Computed values

[r2SCAN+rVV10] bare monoclinic HfO2(001), Hf atom (bonded to 3 N and 5 C, and to 2 O of the surface) of intact adsorbed HfCp(NMe2)3, coverage 0.95 per nm² (remark: the surface is metastable, as it has a lower form; partly dissociated, with a bond stretched by over 18%; a bond of the surface opens): height h above the top non-H atom of the adsorbate-free slab = 1.8 Å
[r2SCAN+rVV10] F–Si(100)(2×1) with one Si–F bond per dimer atom, N atom (in C8H24N4Ta; bonded to 2 C and Ta; N-C 1.45 Å, N-Ta 2.00 Å; one of 2 alike) of reacted Ta(NMe2)5 (split into C8H24FN4Ta (with F from the slab, with no bond to the surface) and C2H6N (on Si)), coverage 0.85 per nm² (remark: other products may be lower): height h above the top non-H atom of the adsorbate-free slab = 4.4 Å
[r2SCAN+rVV10] Cl-terminated Si0.5Ge0.5(100)-(2×1) (one Cl per dimer atom), Cl atom (bonded to Si of the surface; Cl-surface Si 2.11 Å) of reacted Cl2 (split into 2 × Cl (on Si)), coverage 0.82 per nm² (remark: one random arrangement of the alloy; other products may be lower): height h above the top non-H atom of the adsorbate-free slab = -2.1 Å
[r2SCAN+rVV10] fluorinated rutile SnO2(110) surface (4.7 terminal F/nm², 4.7 bridging F/nm²), Mo atom (in Cl2MoO2; bonded to 2 O and 2 Cl, and to 2 F of the surface) of reacted MoO2Cl2 (turned into Cl2FMoO2 (with F from the slab, on F and Sn)), coverage 0.78 per nm² (remark: other products may be lower): height h above the top non-H atom of the adsorbate-free slab = 1.6 Å
[r2SCAN+rVV10] bare Pt(111), Cl atom (bonded to Mo, and to Pt of the surface; Cl-Mo 2.37 Å, Cl-surface Pt 2.53 Å) of intact adsorbed MoO2Cl2, coverage 0.94 per nm² (remark: partly dissociated, with a bond stretched by over 18%): height h above the top non-H atom of the adsorbate-free slab = 2.6 Å
[r2SCAN+rVV10] bare Ge(100) in the p(2×2) buckled-dimer reconstruction, F atom (bonded to C; F-C 1.34 Å; one of 2 alike) of intact adsorbed hexafluorobutadiene, coverage 0.78 per nm²: height h above the top non-H atom of the adsorbate-free slab = 1.5 Å
[r2SCAN+rVV10] (101)-oriented α-cristobalite SiO2 with a single-silanol surface concentration of 4.9 × 10¹⁴ cm⁻², Hf atom (in C2H7Cl2HfN2; bonded to 2 N and 2 Cl, and to 2 O of the surface) of the adsorbed product of the step O-HfCl3* + Me2NNH2 → O-HfCl2(NHNMe2)* + HCl (earlier: HfCl4 binds at O-H and loses Cl as HCl), coverage 0.61 per nm² (remark: the product may have lower forms): height h above the top non-H atom of the adsorbate-free slab = 1.3 Å
[r2SCAN+rVV10] bare NiSi(010), in the setting Pnma, whose b is the shortest axis, F atom (bonded to Ta; F-Ta 1.86 Å; one of 2 alike) of intact adsorbed TaF5, coverage 0.89 per nm² (remark: the thin slab distorts; the surface is metastable, as it has a lower form; partly dissociated, with a bond stretched by over 18%; at best metastable, as a reacted form is lower): height h above the top non-H atom of the adsorbate-free slab = 3.8 Å
[r2SCAN+rVV10] bare (100) face of MgO, F atom (in C4F5; bonded to C; F-C 1.31 Å; one of 2 alike) of reacted hexafluorobutadiene (split into C4F5 (on Mg and O) and F (on Mg)), coverage 0.71 per nm² (remark: other products may be lower): height h above the top non-H atom of the adsorbate-free slab = 5.5 Å
[r2SCAN+rVV10] bare (10-10) face of GaN, Cl atom (bonded to Si, and to Ga of the surface; Cl-Si 2.48 Å, Cl-surface Ga 2.31 Å) of intact adsorbed Si2Cl6, coverage 1.01 per nm² (remark: partly dissociated, with a bond stretched by over 18%; at best metastable, as a reacted form is lower): height h above the top non-H atom of the adsorbate-free slab = 1.9 Å
[r2SCAN+rVV10] ZnO(10-10) (wurtzite, clean surface), Cl atom (in Cl3Si; bonded to Si, and to Zn of the surface; Cl-Si 2.17 Å, Cl-surface Zn 2.42 Å) of the adsorbed product of the step Si2Cl6 → SiCl3* + SiCl3* (SiCl3 = trichlorosilyl), coverage 0.75 per nm² (remark: the product may have lower forms): height h above the top non-H atom of the adsorbate-free slab = 2.2 Å
[r2SCAN+rVV10] hydroxylated m-ZrO2(-111) at a bridging OH coverage of 4.5 nm⁻², N atom (bonded to 2 C and Ti, and to Zr of the surface; N-C 1.47 Å, N-Ti 2.05 Å, N-surface Zr 2.38 Å) of intact adsorbed Ti(NMe2)4, coverage 0.75 per nm² (remark: a bond of the surface opens): height h above the top non-H atom of the adsorbate-free slab = 0.9 Å